Task: estimate the r2SCAN result for La6Zr3N10 (space group C2/m).
Answer: total magnetic moment per atom 0.00 μB per atom

Q: What does r2SCAN+rVV10 give for tetragonal Cs2SiAs2 (space group P42/mcm, No. 132)?
A: The total magnetic moment per atom is 0.00 μB per atom.